{"formula": "4H-SiC", "sg": "P63mc", "case": "Rh on C's site, 4H polytype, quasi-cubic (k) C site, charge +1, no free-carrier scattering, 1e20 defects/cm³", "xc": "PBEsol (partly with r²SCAN force constants) + T-matrix and Boltzmann transport", "remark": "the same calculation in r2SCAN missed its lab check on dopants that give free carriers; the defect's scattering is probably a little low; from a small supercell, whose images affect the defect strongly", "defect contribution to the mean phonon scattering rate at 2 THz [ns⁻¹]": 7.1, "defect contribution to the mean phonon scattering rate at 3 THz [ns⁻¹]": 36, "defect contribution to the mean phonon scattering rate at 4 THz [ns⁻¹]": 460, "defect contribution to the mean phonon scattering rate at 6 THz [ns⁻¹]": 64, "defect contribution to the mean phonon scattering rate at 8 THz [ns⁻¹]": 130, "defect contribution to the mean phonon scattering rate at 12 THz [ns⁻¹]": 170}